Computed values

We ran r²SCAN+rVV10 on garnet-type Sr3Cr2Ge3O12 and found that its bulk modulus is 146 GPa.
When K4Ba4Bi4HfSn3O24 (space group Fmmm, No. 69) is calculated with r2SCAN, the bulk modulus is 137 GPa.
We ran r2SCAN on Ho2Ni2Pb (space group Cmmm, No. 65) and found that its bulk modulus is 85 GPa.
We ran r2SCAN on ZrZnGa2 (space group P4/mmm, No. 123) and found that its bulk modulus is 112 GPa.